Q: What does DFT-PBEsol give for NiPd3Fe4 (No. 139) (+1.6% biaxial strain in the (001) plane, other dimensions held)?
A: The total magnetic moment per atom is 1.6 Bohr magnetons per atom.

Task: estimate the DFT-PBEsol result for ferrous sulfide (No. 187) (remark: not the ground state).
Answer: total magnetic moment per atom 1.1 Bohr magnetons per atom

Task: estimate the DFT-r2SCAN result for AlCr2MoC2 (No. 194).
Answer: total magnetic moment per atom 0.6 Bohr magnetons per atom

Q: What does DFT-HSE06 give for CoAu2AgIn2 (R3m) (on the lattice of PdAu2AgIn2)?
A: The total magnetic moment per atom is 0.4 Bohr magnetons per atom.

Q: What does PBEsol+SOC give for AlIrCo (No. 216) (spins parallel)?
A: The total magnetic moment per atom is 0.7 Bohr magnetons per atom.

Q: What does MGGAC give for Ni4FeV (No. 65) (on the lattice of VFePd4)?
A: The total magnetic moment per atom is 0.4 Bohr magnetons per atom.

Q: What does DFT-r2SCAN give for NdLiSe2 (No. 166)?
A: The total magnetic moment per atom is 0.8 Bohr magnetons per atom.

Task: estimate the DFT-PBEsol result for NdAuO2 (No. 166).
Answer: total magnetic moment per atom 0.7 Bohr magnetons per atom

Task: estimate the MVS result for Mn7Ir (No. 225) (+1% uniaxial strain along [001]) (remark: doubtful: the cells may be in different spin or electronic states, so their differences needn't come from the stated change).
Answer: total magnetic moment per atom 1.7 Bohr magnetons per atom

Q: What does MVS give for CrInCs2Cl6 (No. 225) (remark: not the ground state)?
A: The total magnetic moment per atom is 0.3 Bohr magnetons per atom.

Task: estimate the DFT-PBEsol result for Ti5Co6Nb (No. 65) (at 8 GPa).
Answer: total magnetic moment per atom 0.3 Bohr magnetons per atom

Q: What does PBEsol+SOC give for Al2MnV (No. 123)?
A: The total magnetic moment per atom is 0.6 Bohr magnetons per atom.

Q: What does DFT (LDA) give for DyBa2SbO6 (No. 225)?
A: The total magnetic moment per atom is 0.5 Bohr magnetons per atom.

Task: estimate the DFT-PBEsol result for Gd2B3C2 (No. 65) (+1.5% uniaxial strain along [001]).
Answer: total magnetic moment per atom 2.0 Bohr magnetons per atom

Task: estimate the DFT (LDA) result for rubidium hexafluoroiridate(V) (No. 166) (on the lattice of KIrF6).
Answer: total magnetic moment per atom 0.2 Bohr magnetons per atom

Q: What does vdW-DF2 give for Sr2Rh4NiP3 (P-4m2)?
A: The total magnetic moment per atom is 0.0 Bohr magnetons per atom.

Q: What does DFT-r2SCAN give for TaVO4 (No. 13)?
A: The total magnetic moment per atom is 0.3 Bohr magnetons per atom.

Q: What does DFT-PBEsol give for Ni4Co (No. 166) (+1.2% uniaxial strain along [0001])?
A: The total magnetic moment per atom is 0.8 Bohr magnetons per atom.

Task: estimate the MS-PBEl result for CrCa6SO7 (No. 216).
Answer: total magnetic moment per atom 0.1 Bohr magnetons per atom

Q: What does DFT-HSE06 give for Ni3Co4Pt (No. 25)?
A: The total magnetic moment per atom is 1.4 Bohr magnetons per atom.

Task: estimate the DFT-r2SCAN result for β-nickel diphosphate.
Answer: total magnetic moment per atom 0.4 Bohr magnetons per atom

Task: estimate the DFT-PBEsol result for KGeVCl6 (C2) (spins parallel).
Answer: total magnetic moment per atom 0.2 Bohr magnetons per atom

Task: estimate the DFT-PBEsol result for NiMnCoFe3 (No. 99) (-0.8% biaxial strain in the (001) plane).
Answer: total magnetic moment per atom 1.8 Bohr magnetons per atom

Q: What does LDA (VWN) give for Cu2Ni7 (No. 162) (at 12 GPa)?
A: The total magnetic moment per atom is 0.4 Bohr magnetons per atom.

Q: What does DFT-r2SCAN give for Co3P (I-4)?
A: The total magnetic moment per atom is 0.9 Bohr magnetons per atom.

Task: estimate the SCAN0 result for RuSrTeO6 (No. 163).
Answer: total magnetic moment per atom 0.2 Bohr magnetons per atom

Q: What does N12 give for CoNi3Pd2 (P3m1) (on the lattice of CoNi3Cu2)?
A: The total magnetic moment per atom is 0.6 Bohr magnetons per atom.

Task: estimate the DFT-PBEsol result for Pt2USi2 (No. 139).
Answer: total magnetic moment per atom 0.0 Bohr magnetons per atom

Task: estimate the DFT-r2SCAN result for Ni5Au2Rh4 (No. 2) (on the lattice of Co2Rh4Ni5) (remark: doubtful).
Answer: total magnetic moment per atom 0.5 Bohr magnetons per atom

Task: estimate the DFT-r2SCAN result for Cu3Pd2Co2 (No. 44) (+2% uniaxial strain along [100], other dimensions held).
Answer: total magnetic moment per atom 0.6 Bohr magnetons per atom

Q: What does OFR2 give for Co2UGe2 (No. 139) (+2.4% biaxial strain in the (001) plane) (remark: doubtful: the run may have ended in a false, metastable or unconverged electronic or spin state)?
A: The total magnetic moment per atom is 0.1 Bohr magnetons per atom.

Q: What does optB86b-vdW give for IrHgF6 (No. 148)?
A: The total magnetic moment per atom is 0.1 Bohr magnetons per atom.